Calculated properties

Crystal	Symmetry	Case	Method	Remark	Result
aqueous ligand substitution [Rh(H2O)6]³⁺ + C2H8N2 → [Rh(C2H8N2)(H2O)4]³⁺ + 2 H2O	-	ligand, in any protonation state: ethylenediamine	ωB97M-V/SMD//B3LYP-D4 with 12 explicit outer waters plus a DLPNO-CCSD(T) correction found without them	the same calculation in ωB97M-V/SMD missed its lab check; the method's mean absolute error on like measurements is 2.3 log units; a structure keeps a stray imaginary mode	log K for binding at 25 °C 29.9
NbB2	P6/mmm	one added atom of nickel, having replaced one B by kick-out, that B pushed off its site	r2SCAN meta-GGA	-	Ni site moment, m(Ni) 0 μ_B; Ω_rel 16.4 Å^3; d_min(Ni-B) 1.93 angstrom